Simulation summary

NiNb<sub>8</sub> (#139); HSE06 hybrid DFT; D(E) averaged from about 0.2 eV below to about 0.2 eV above E<sub>F</sub>: 0.731 states/eV per atom
Ga<sub>2</sub>LaSr (#11); rMS-RPBEl; D(E) averaged from about 0.2 eV below to about 0.2 eV above E<sub>F</sub>: 0.678 states/eV per atom